Calculated properties

compound  symmetry  method  average volume per atom [Å^3/atom]
BSe2  Pnma  DFT-r2SCAN  27.6
Y4AgGa3  P-1  DFT-r2SCAN  24.1